Within r²SCAN ΔSCF on r²SCAN+rVV10 geometries, a C atom (in a molecule with no bond to the surface; bonded to 2 H, O and C) of intact adsorbed SiMe3(OEt) on amorphous SiO₂ with 4.1 OH groups/nm² (coverage 0.69 × 10¹⁴ cm⁻²) (remark: its lab check passed, but had no case like this; one small patch, and a learned potential made the glass; the surface is metastable, as it has a lower form) is found to have a BE(C 1s) relative to E_vac of the surface prior to adsorption (single-line experimental calibration) of 291.99 eV. A C atom (bonded to H, C and N; one of 2 alike) of intact adsorbed 1,3-dimethylimidazol-2-ylidene on (2×1)-reconstructed Si(100) surface with each dimer atom capped by one Cl (coverage 0.85 × 10¹⁴ cm⁻²) was studied in HSE06 ΔSCF on r²SCAN+rVV10 geometries (remark: a bond of the surface opens; less sure, as electrons probably drifted into a level that the hole pulls down), where its BE(C 1s) relative to E_vac of the surface prior to adsorption (single-line experimental calibration) equals 291.92 eV. A C atom (bonded to 3 H and C; one of 4 alike) of intact adsorbed SiH3(NiPr2) on hydroxylated monoclinic HfO2(-111), with 2.3 terminal OH and 2.3 bridging OH per nm² (coverage 0.76 per nm²) was studied in r²SCAN ΔSCF on r²SCAN+rVV10 geometries (remark: its lab check passed, but had no case like this), where its BE(C 1s) relative to E_vac of the surface prior to adsorption (single-line experimental calibration) equals 289.53 eV. A C atom (in C2H6ClSi; bonded to 3 H and Si; one of 2 alike) of reacted SiMe2Cl2 (split into C2H6ClSi (on O) and Cl (with no bond to the surface)) on amorphous Al₂O₃ with 7.2 OH groups/nm² (coverage 0.90 × 10¹⁴ cm⁻²) was studied in HSE06 ΔSCF on r²SCAN+rVV10 geometries (remark: its lab check passed, but had no case like this; one small patch, and a learned potential made the glass; the surface is metastable, as it has a lower form; other products may be lower), where its BE(C 1s) relative to E_vac of the surface prior to adsorption (single-line experimental calibration) equals 289.20 eV. A C atom (bonded to 3 H and Si; C-Si 1.89 Å) of intact adsorbed SiMe3(NEt2) on Ru(0001), with a quarter layer of O in hcp hollows (2×2) (coverage 0.99 per nm²) was studied in RPBE ΔSCF on r²SCAN+rVV10 geometries (remark: its lab check passed, but had no case like this), where its EB(C 1s) (EF = 0, calibrated to one experimental line) equals 283.64 eV. Within RPBE ΔSCF on r²SCAN+rVV10 geometries, a C atom (bonded to 3 H and Si; one of 2 alike) of intact adsorbed SiMe2(NMe2)2 on clean Mo(110) surface (coverage 0.89 × 10¹⁴ cm⁻²) (remark: its lab check passed, but had no case like this; at best metastable, as a reacted form is lower; the hole is probably overscreened in this small cell) is found to have an EB(C 1s) (EF = 0, calibrated to one experimental line) of 284.70 eV.